Simulation summary

ScGaAlN₃ (I4mm) (external pressure of 8 GPa) was studied in r2SCAN meta-GGA, where its cell parameter a equals 3.021 Å, its c equals 12.52 Å, its ρ equals 5.337 g/cm³, its mean nearest-neighbour (NN) spacing equals 2.013 Å, its d_min(Sc–first shell) equals 2.138 Å and its longest Sc–neighbour distance in the first coordination sphere equals 2.181 Å.
Within HSE06 hybrid DFT, AlPbO₃ (P3̄1m) (uniaxially strained by -1% along [112̄0]) is found to have a cell parameter a of 5.041 Å, a c of 6.693 Å, a ρ of 6.405 g/cm³, a mean nearest-neighbour (NN) spacing of 1.924 Å, a d_min(Pb–first shell) of 2.062 Å and a longest Pb–neighbour distance in the first coordination sphere of 2.063 Å.